monoclinic KNaMg3O4 (space group Cm) by HSE06 hybrid DFT → computed least direct gap 4.10 eV
α-zinc pyrovanadate by derived from HSE06, and from the study of doping limits (r2SCAN, against HSE06's band edges) → span between the two doping limits 2.60 eV
monoclinic potassium amide (space group P21/m) by rev-vdW-DF2 → density 1.75 g/cm³, energy above competing phases -78 meV/atom; vs experiment: density 1.59 g/cm³
tetragonal PaB4 (221) (space group P4/mbm) by r2SCAN+rVV10 → surface energy 2.42 J/m2
LaMg6Ag4 (space group P-6m2), (11-21) surface by r2SCAN meta-GGA → surface energy 0.92 J/m2
orthorhombic potassium ruthenate (space group Pnma) by r2SCAN meta-GGA → density 3.22 g/cm³, energy above competing phases 33 meV/atom, cohesive energy 4.24 eV/atom
rhombohedral Dy2AuZn16 (0001) (space group R3m) by r2SCAN meta-GGA (remark: on the DyZn3 side of (0001), C next to Dy, H to Dy and Zn) → barrier to splitting adsorbed CH4 in r2SCAN 1.35 eV, barrier to splitting gaseous CH4 in r2SCAN 1.131 eV, transition-state energy for splitting CH4 in r2SCAN 1.13 eV
monoclinic Ca2Cd2P3 (space group C2/m) by r2SCAN meta-GGA → density 4.23 g/cm³, energy above competing phases 28 meV/atom, cohesive energy 3.21 eV/atom
tetragonal Rb2ZnSnS4 (space group I-4) by r2SCAN meta-GGA → density 3.52 g/cm³, energy above competing phases 29 meV/atom, cohesive energy 3.29 eV/atom
SrCrO4 (space group P21/c) by an optimally tuned hybrid (PBE-based) → tuned share of exact exchange at short range 20.7 %, spread of the Wannier function that it's tuned on 1.07 Å²
monoclinic Er2FeSi2 (space group C2/m) by r2SCAN meta-GGA (remark: 4f moments left out) → largest atomic moment 2.29 μB, magnetisation 0.00 T, size of the spin polarisation at Fermi level 0.00 %, lead of parallel spins over the best other order -84 meV per magnetic atom
hexagonal Ba3Te2O9 (space group P63/mmc) by r2SCAN meta-GGA → formation energy -2.18 eV/atom